Simulation summary

Within DFT-r2SCAN, Pb2Cd3SeTe4 (space group I4mm) (at 3 GPa) is found to have a volume of 28.3 Å³/atom.